DFT results

DFT-r2SCAN predicts that ScTiRuO6 [No. 163] has a Weiss constant θ of -147 K. r2SCAN+U predicts that Ni$_{2}$GdO$_{4}$ [C2/c] has a Weiss constant θ of -0.76 K.